First-principles data

wurtzite-type Al$_{0.75}$Sc$_{0.25}$N doped with zinc on 8.33% of the cation sites and oxygen on 8.33% of the anion sites, fully relaxed, single Al$_{32}$Sc$_{12}$Zn$_{4}$N$_{44}$O$_{4}$ SQS; r2SCAN+rVV10; ECN(Al) 4.0; mean bond length at Al sites 1.896 Å; ECN(Zn) 3.8; mean bond length at Zn sites 2.022 Å; ECN(Sc) 4.0; mean bond length at Sc sites 2.067 Å
zinc and titanium co-doped AlN, rocksalt phase, at 4.17% and 4.17% of the cation sites, respectively, fully relaxed, single Al$_{44}$Zn$_{2}$Ti$_{2}$N$_{48}$ SQS; r2SCAN+rVV10; ECN(Al) 6.0; mean bond length at Al sites 2.022 Å; ECN(Ti) 5.9; mean bond length at Ti sites 2.045 Å; ECN(Zn) 6.0; mean bond length at Zn sites 2.123 Å
zb-Al$_{0.83}$Sc$_{0.17}$N with 4.17% of the cation sites and 4.17% of the N sites left vacant for charge compensation, fully relaxed, single Al$_{38}$Sc$_{8}$N$_{46}$ SQS; r2SCAN+rVV10; ECN(Al) 3.9; mean bond length at Al sites 1.887 Å; ECN(Sc) 3.8; mean bond length at Sc sites 2.078 Å; ECN(N) 3.7; mean bond length at N sites 1.905 Å
lutetium-doped Al$_{0.75}$Sc$_{0.25}$N, rocksalt phase, doping level 2.08% of cation sites, fully relaxed, single Al$_{35}$Sc$_{12}$LuN$_{48}$ SQS; r2SCAN+rVV10; ECN(Al) 5.9; mean bond length at Al sites 2.060 Å; ECN(Sc) 5.9; mean bond length at Sc sites 2.157 Å; ECN(Lu) 5.9; mean bond length at Lu sites 2.191 Å
nitrogen-deficient layered hexagonal Al$_{0.75}$Sc$_{0.25}$N (no buckling allowed) with Zn at a cation fraction of 12.5% compensated by vacancies at 4.17% of the nitrogen positions, fully relaxed, single Al$_{30}$Sc$_{12}$Zn$_{6}$N$_{46}$ SQS; r2SCAN+rVV10; ECN(Al) 4.4; mean bond length at Al sites 1.955 Å; ECN(Zn) 3.7; mean bond length at Zn sites 2.037 Å; ECN(Sc) 4.8; mean bond length at Sc sites 2.112 Å
layered hexagonal Al$_{0.67}$Sc$_{0.33}$N alloyed with Y (4.17% of the cation sublattice), flat layers imposed, fully relaxed, single Al$_{30}$Sc$_{16}$Y$_{2}$N$_{48}$ SQS; r2SCAN+rVV10; ECN(Al) 4.5; mean bond length at Al sites 1.980 Å; ECN(Sc) 4.8; mean bond length at Sc sites 2.117 Å; ECN(Y) 4.9; mean bond length at Y sites 2.218 Å
La-doped wurtzite AlN with La on 25% of cation sites, fully relaxed, single Al$_{36}$La$_{12}$N$_{48}$ SQS; r2SCAN+rVV10; ECN(Al) 3.9; mean bond length at Al sites 1.923 Å; ECN(La) 4.1; mean bond length at La sites 2.367 Å; ECN(N) 3.2; mean bond length at N sites 1.938 Å
La-doped wurtzite AlN with La on 16.7% of cation sites, (0001) film, -1% epitaxial strain, one Al$_{40}$La$_{8}$N$_{48}$ SQS supercell; r2SCAN+rVV10; ECN(Al) 3.9; mean bond length at Al sites 1.906 Å; ECN(La) 4.1; mean bond length at La sites 2.329 Å; ECN(N) 3.5; mean bond length at N sites 1.915 Å
wurtzite-type AlN containing Zr at 6.25% of cation sites and charge-balancing cation vacancies at 2.08% of cation sites, (0001) film, +3% epitaxial strain, one Al$_{44}$Zr$_{3}$N$_{48}$ SQS supercell; r2SCAN+rVV10; ECN(Al) 4.0; mean bond length at Al sites 1.919 Å; ECN(Zr) 4.1; mean bond length at Zr sites 2.090 Å; ECN(N) 3.9; mean bond length at N sites 1.925 Å
wurtzite-type AlN doped with silicon on 2.08% of the cation sites and carbon on 2.08% of the anion sites, fully relaxed, single Al$_{47}$SiCN$_{47}$ SQS; r2SCAN+rVV10; ECN(Al) 4.0; mean bond length at Al sites 1.891 Å; ECN(Si) 4.0; mean bond length at Si sites 1.799 Å; ECN(N) 4.0; mean bond length at N sites 1.888 Å
B-doped wurtzite Al$_{0.67}$Sc$_{0.33}$N with B on 12.5% of cation sites, fully relaxed, single Al$_{26}$Sc$_{16}$B$_{6}$N$_{48}$ SQS; r2SCAN+rVV10; ECN(Al) 4.0; mean bond length at Al sites 1.899 Å; ECN(Sc) 4.1; mean bond length at Sc sites 2.096 Å; ECN(B) 2.9; mean bond length at B sites 1.501 Å
wurtzite AlN with Li on 16.7% of the cation sites and Ta on 16.7% of the cation sites, stress-free, one quasi-random Al32Li8Ta8N48 cell; r2SCAN+rVV10; ECN(Al) 3.9; mean bond length at Al sites 1.888 Å; ECN(Li) 3.8; mean bond length at Li sites 2.028 Å; ECN(Ta) 4.0; mean bond length at Ta sites 1.967 Å